Calculated properties

| crystal | symmetry | case | method | cell parameter a [Å] | b-axis lattice constant [Å] | lattice parameter c [Å] | D$_{calc}$ [g/cm3] | mean nearest-neighbor separation [Å] | d$_{min}$(V–first shell) [Å] |
|---|---|---|---|---|---|---|---|---|---|
| W$_2$MoVS$_8$ | Pmm2 | -2% biaxial strain in the (010) plane | PBE+D3(BJ) | 3.088 | 11.98 | 5.354 | 6.461 | 2.368 | 2.332 |